DFT results

Rb4Mg4BiAs3 in I4mm was studied in DFT-HSE06, where its enthalpy of mixing ΔH_mix from the P4/nmm end members RbMgAs and RbMgBi equals 16.06 meV atom⁻¹.